Measurements on TiO2 (rutile, P42/mnm) find a mean surface energy of 2.2 J/m² (anhydrous surface). When the (001) surface of TiO2-II (Pbcn) (9.8 Å film) is calculated with PET-OMat-S+D3(BJ) (machine-learned potential), the surface energy per unit area is 1.36 J/m2.
We ran DFT-LDA on the (010) facet of iridium platinum silicide (IrPtSi₂) (Pmc2₁) (6.0 Å film) (remark: doubtful: it includes the strain energy of another functional's geometry) and found that its surface energy per unit area is 2.62 J/m2.
When the (110) surface of chalcopyrite CuAlSe2 (I-42d) (3.9 Å film) is calculated with PET-OMat-S (machine-learned potential), the surface energy per unit area is 0.29 J/m2.
When the (010) facet of iron nickel boride (FeNiB₂) (Pmn2₁) (15.3 Å film) is calculated with BLYP, the surface energy per unit area is 1.80 J/m2.
We ran DFT-LDA on the (100) facet of FeB-type HfSi (Pnma) (17.0 Å film) and found that its surface energy per unit area is 2.82 J/m2.
In experiments on Ga (Cmce), the mean surface energy is 0.767 J/m² (283 to 293 K). We ran r2SCAN meta-GGA on the (010) surface of Ga (Cmce) (15.6 Å film) (remark: doubtful: it includes the strain energy of another functional's geometry) and found that its surface energy per unit area is 1.18 J/m2.
When SiO2 (amorphous) is measured, the mean surface energy is 0.259 J/m² (296 K, heat of solution). We ran r2SCAN meta-GGA on the (100) surface of stishovite (SiO2) (P42/mnm) (8.4 Å film) and found that its surface energy per unit area is 1.38 J/m2.
We ran DFT-LDA on the (010) facet of zirconium titanium carbide (ZrTiC₂) (Pmmn) (4.8 Å film) (remark: doubtful: it includes the strain energy of another functional's geometry) and found that its surface energy per unit area is 3.28 J/m2.
When the (110) surface of B2 NiAl (Pm-3m) (6.1 Å film) is calculated with EAM (force field), the surface energy per unit area is 1.91 J/m2.
When the (100) facet of intermetallic GaAl (Aem2) (9.1 Å film) is calculated with DFT (PBE), the surface energy per unit area is 0.61 J/m2.
We ran PBEsol+D3 on the (112̄0) facet of Zn₂Cd₂S₃Te (P3m1) (10.1 Å film) (remark: doubtful: it includes the strain energy of another functional's geometry) and found that its surface energy per unit area is 0.43 J/m2.
We ran DFT (PBEsol) on the (001) surface of SnGeO4 (P21/c) (4.9 Å film) and found that its surface energy per unit area is 1.30 J/m2.
When the (112̄0) facet of cesium bismuth fluoride (CsBiF₆) (R3̄) (8.2 Å film) is calculated with r2SCAN+rVV10 (remark: doubtful: it includes the strain energy of another functional's geometry), the surface energy per unit area is 0.17 J/m2.
When the (110) surface of ScAlN2 (P4/mmm) (8.5 Å film) is calculated with PET-OMAD-S+D3(BJ) (machine-learned potential), the surface energy per unit area is 1.78 J/m2.
When the (110) facet of zincblende BAs (15.3 Å film) is calculated with r2SCAN+D3(BJ) (remark: doubtful: it includes the strain energy of another functional's geometry), the surface energy per unit area is 1.81 J/m2.
When the (101̄0) facet of Ga₅InP₃As₃ (P31m) (6.0 Å film) is calculated with r2SCAN meta-GGA (remark: doubtful: it includes the strain energy of another functional's geometry), the surface energy per unit area is 0.68 J/m2.